First-principles data

the gas-phase dissociative ionization e⁻ + Pt(allyl)2 → Pt(allyl) + allyl⁺ + 2 e⁻ was studied in B2GP-PLYP-D3(BJ)//ωB97X-D3(BJ) (remark: not checked against measurements), where its thermochemical reaction threshold ΔE(0 K) equals 12.15 eV. the gas-phase EI fragmentation CH$_2$OH + e⁻ → [HOCH]⁺ + H + 2e⁻ (parent molecule: hydroxymethyl radical) was studied in B2GP-PLYP-D3(BJ)//ωB97X-D3(BJ) (remark: not checked against measurements), where its thermochemical reaction threshold ΔE(0 K) equals 12.25 eV. the gas-phase dissociative electron attachment e⁻ + ScCl2(SH) → ScCl2⁻ + SH was studied in B2GP-PLYP-D3(BJ)//ωB97X-D3(BJ) (remark: not checked against measurements), where its thermochemical reaction threshold ΔE(0 K) equals 2.48 eV. Within r²SCAN-D4//ωB97X-D3(BJ), the gas-phase dissociative ionization e⁻ + ZnCl(NEtMe) → Zn(NEtMe) + Cl⁺ + 2 e⁻ (remark: not checked against measurements) is found to have a thermochemical reaction threshold ΔE(0 K) of 17.62 eV. Within PBE0-D3(BJ)//ωB97X-D3(BJ), the gas-phase dissociative electron attachment e⁻ + Ru(allyl)(CO)2 → Ru(CO)2 + allyl⁻ (remark: not checked against measurements) is found to have a thermochemical reaction threshold ΔE(0 K) of 2.74 eV. Within CCSD(T)//ωB97X-D3(BJ), the gas-phase dissociative electron attachment e⁻ + ZnMe(GeH3) → Zn(GeH3)⁻ + CH3 (remark: not checked against measurements) is found to have a thermochemical reaction threshold ΔE(0 K) of 1.56 eV. Within PBE0-D3(BJ)//ωB97X-D3(BJ), the reaction SiBr$_2$(g) + e⁻ → SiBr(g) + Br⁻(g) (remark: not checked against measurements) is found to have a thermochemical reaction threshold ΔE(0 K) of 0.43 eV. Within CCSD(T)//ωB97X-D3(BJ), the gas-phase dissociative electron attachment e⁻ + GeH3Et → GeH2Et⁻ + H (remark: not checked against measurements) is found to have a thermochemical reaction threshold ΔE(0 K) of 2.14 eV. the gas-phase dissociative ionization e⁻ + Mg(OH)(OiPr) → Mg(OiPr) + OH⁺ + 2 e⁻ was studied in r²SCAN-D4//ωB97X-D3(BJ) (remark: not checked against measurements), where its thermochemical reaction threshold ΔE(0 K) equals 17.41 eV. Within CCSD(T)//ωB97X-D3(BJ), the reaction GeBr$_2$(g) + e⁻ → GeBr(g) + Br⁻(g) (remark: not checked against measurements) is found to have a thermochemical reaction threshold ΔE(0 K) of 0.10 eV. the gas-phase dissociative electron attachment e⁻ + SnH(NMe2) → Sn(NMe2) + H⁻ was studied in CCSD(T)//ωB97X-D3(BJ) (remark: not checked against measurements), where its thermochemical reaction threshold ΔE(0 K) equals 2.00 eV. the gas-phase dissociative ionization e⁻ + PH2(iPr) → PH(iPr) + H⁺ + 2 e⁻ was studied in PBE0-D3(BJ)//ωB97X-D3(BJ) (remark: not checked against measurements), where its thermochemical reaction threshold ΔE(0 K) equals 16.94 eV.